Computed values

the reaction Mo((CH3)3CN)2(NH)* → Mo((CH3)3CN)2* + NH* on Mo/N-terminated β-Mo2N(001) was studied in harmonic transition-state theory on r2SCAN+rVV10//rev-vdW-DF2 (remark: the same calculation in rev-vdW-DF2 missed its lab check on barriers; the program warned about an electronic state), where its log10 of the backward rate constant in s⁻¹ (300 °C, per site at unit coverages) equals 0.0.
An O atom (bonded to 3 In and 1 Zn; 3.88 Å from the defect) at an O vacancy holding one H (charge +1; as H on metal; the missing O was bonded to 4 In; nearest metals In at 1.9 Å, In at 2.3 Å, In at 2.3 Å, In at 2.4 Å and In at 3.8 Å) in amorphous In-Ga-Zn oxide (In:Ga:Zn = 5:1:6) was studied in HSE06 on r2SCAN geometries (remark: such values missed their lab check; a learned potential made the glass), where its quadrupole coupling C_Q of ¹⁷O equals -0.60 MHz.
Within B2GP-PLYP-D3(BJ)//ωB97X-D3(BJ), gaseous BH2(tBu) (name: (tert-butyl)borane) (remark: not checked against measurements) is found to have an adiabatic ionization energy (the cation is rearranged) of 9.14 eV.
Within r2SCAN+rVV10, Hf(NMe2)4 adsorbed on a free monolayer of h-BN (intact molecule, surface coverage 0.74 nm^-2) is found to have a shortest nonbonded distance from adsorbate Hf to surface N of 4.03 Å and a largest change in Hf-N bond length on adsorption of 0.012 Å.
N_O in a-In2O3 (net charge 0, N-In bond distances: 2.17/2.20/2.21 Å) was studied in r2SCAN (remark: a learned potential made the glass), where its Bader charge of that N equals -1.14 e.
the gas-phase reaction AlMe2(NSi2H6) → AlMe2 + NSi2H6 (NSi2H6: disilylamido) was studied in a collision-limit estimate on ωB97M(2)//PBE0-D3(BJ) (remark: not checked against measurements), where its log10 of an upper bound on the high-pressure rate constant in s⁻¹ (200 °C) equals -34.7, its log10 of an upper bound on the high-pressure rate constant in s⁻¹ (300 °C) equals -25.3 and its log10 of an upper bound on the high-pressure rate constant in s⁻¹ (400 °C) equals -18.6.
Within ωB97M-V//ωB97X-D3(BJ), the gas-phase dissociative ionization e⁻ + PbI4 → PbI3 + I⁺ + 2 e⁻ (remark: not checked against measurements) is found to have a thermochemical threshold energy at 0 K of 11.84 eV.
C on Al's site next to interstitial O in α-Al2O3 (R-3c) (charge +1, C1 symmetry, local vibrational mode: the 2nd highest of 4, shared by the defect's C and O) was studied in r2SCAN (remark: its lab check passed, but had no case like this), where its harmonic wavenumber equals 1087 cm-1, its harmonic wavenumber (¹³C in place of ¹²C at the defect's C) equals 1057 cm-1 and its harmonic wavenumber (¹⁸O in place of ¹⁶O at the defect's O) equals 1078 cm-1.
Within rev-vdW-DF2, the band of the skeletal bend at C bonded to Mo and O (mixed with the skeletal bend at Mo bonded to five C and N; the lower in wavenumber of 2 such; one mode per cell) at the reacting site after the step Mo(CO)6 → Mo(CO)5* + CO on β-Si3N4(0001) with 6.0 NH2/nm² and 6.0 NH/nm² (1.5 nm² per periodic cell) (remark: such values missed their lab check in r2SCAN+rVV10; the product may have lower forms) is found to have a harmonic wavenumber of 472 cm-1.
wurtzite AlN with Ca on 8.33% of the cation sites and Zr on 8.33% of the cation sites ((0001) film at +2% biaxial strain, one quasi-random Al40Ca4Zr4N48 cell) was studied in PBEsol (remark: the same calculation in r2SCAN+rVV10 missed its lab check), where its optical permittivity perpendicular to c equals 5.15 and its optical permittivity along c equals 5.42.
Within rev-vdW-DF2, the loss of one H atom from adsorbed CH3CH(CH3)NCCHNC(CH)CH3 to the Al/Co-terminated CoAl(110) surface, leaving CH3CH(CH3)NCCHNC(C)CH3* and H* (remark: not checked against measurements; the program warned about an electronic state) is found to have a reaction energy (each species adsorbed separately) of -0.05 eV.
Within PBEsol on HSE06 geometries, a silicon–carbon divacancy in 3C-SiC (3C polytype, charge 0, spin 1, about C3v symmetry, nucleus: Si with 4 C at 1.83 to 1.91 Å, 1.83 Å from the atom with the most spin, mean of 3 alike) is found to have a net spin on the atom (in its Voronoi cell) of 0.007 electrons.
The reaction HfCp(NMe2)3 → C11H22HfN3* + H* (by C-H scission; HfCp(NMe2)3 = (cyclopentadienyl)tris(dimethylamido)hafnium) at a full inhibitor layer of trimethoxy(propyl)silane (bound by Si(nPr)(OMe)3 → SiC5H13O2* + CH2O* + ½ H2; 2.0 per nm²) on clean (110) surface of tungsten (lateral cell area 1.48 nm², under 10 Pa of gas) was studied in transition-state theory on rev-vdW-DF2//r2SCAN+rVV10 (remark: not checked against measurements; a product has no bond to the surface, and might desorb; the inhibitors move aside, over an unknown barrier; with estimated vibrations), where its log10 of the reverse rate constant in s⁻¹ (250 °C) equals 4.8.
gaseous IF6 (name: iodine hexafluoride) was studied in PBE0-D3(BJ)//ωB97X-D3(BJ) (remark: not checked against measurements), where its vertical ionization energy equals 11.21 eV, its adiabatic ionization energy equals 10.59 eV, its vertical electron affinity equals 4.09 eV, its adiabatic electron affinity equals 5.07 eV and its anion vertical detachment energy equals 5.84 eV.
Within HSE06, Cl on O's site in amorphous In-Ga-Zn oxide (In:Ga:Zn = 1:1:2) (remark: a learned potential made the glass; not checked against measurements; the sites that gave a value needn't be typical) is found to have a standard deviation over sites of the reaction energy of filling the O vacancy (from ½Cl2, charge 0 when empty and +1 when filled, Fermi level at the conduction band minimum) of 0.24 eV.
Within PW6B95-D3(BJ)//ωB97X-D3(BJ), the product complex of the gas-phase ligand exchange AlH(CH3)2 + Zn(C2H5)2 → AlH(C2H5)(CH3) + Zn(C2H5)(CH3) (singlet) (remark: not checked against measurements) is found to have an enthalpy at 298 K relative to the separated reactants of -91.5 kJ/mol.